Computed values

compound & system & method & remark & change in tin 3d binding energy from its perfect-crystal value [eV] & initial-state component of the tin 3d XPS chemical shift, referenced to the defect-free host [eV] & screening contribution to the Sn 3d binding-energy shift with respect to the pristine crystal [eV] \\
\hline
cassiterite (SnO$_{2}$) & N at the O position, charge -1, atom: Sn with 1 N at 2.01 Å and 5 O at 2.09 to 2.10 Å, 2.0 Å from the defect & r2SCAN ΔSCF & such values missed their lab check, which had only other elements & -0.88 & -0.78 & -0.10 \\